Simulation summary

Formula  Space group  Case  Functional  Remark  Formation energy from the elements [eV/atom]
monoclinic TaSnSSe<sub>3</sub>  Pm  2D form, 1 layer  r2SCAN+rVV10  doubtful: it includes the strain energy of another functional's geometry  -0.63
orthorhombic NbGeTe<sub>4</sub>  Cmc2<sub>1</sub>  2D form, 1 layer  rVV10  -  -0.09